Computed values

Compound & Space group & System & Theory & Result \\
\hline
Ca2MnAl3 & C2 & double counting: fixed, bands: pbesol, kelvin: 600 & PBEsol+DMFT at 600 K with a fixed double counting, paramagnetic & theoretical paramagnetic-phase band gap from dynamical mean-field theory 0.0 eV; largest screened local moment along one axis from paramagnetic DMFT 3.60 Bohr magnetons; maximum instantaneous local moment along a single axis (DMFT) 3.73 Bohr magnetons \\
YFeRu & Imma & double counting: fixed, bands: r2scan, kelvin: 600 & r2SCAN+DMFT at 600 K with a fixed double counting, paramagnetic & theoretical paramagnetic-phase band gap from dynamical mean-field theory 0.0 eV \\
La2Co3Ru & C2/m & double counting: fixed, bands: r2scan, kelvin: 600 & r2SCAN+DMFT at 600 K with a fixed double counting, paramagnetic & theoretical paramagnetic-phase band gap from dynamical mean-field theory 0.0 eV; largest screened local moment along one axis from paramagnetic DMFT 0.56 Bohr magnetons; maximum instantaneous local moment along a single axis (DMFT) 1.53 Bohr magnetons \\
Mg5Rh6Sb & Immm & - & PBEsol+DMFT at 600 K with a fixed double counting, paramagnetic & theoretical paramagnetic-phase band gap from dynamical mean-field theory 0.0 eV; DMFT mass renormalization 1.14; linear specific-heat coefficient γ (DMFT, per f.u.) 10.6 mJ/(mol K²); maximum instantaneous local moment along a single axis (DMFT) 1.04 Bohr magnetons; largest screened local moment along one axis from paramagnetic DMFT 0.05 Bohr magnetons \\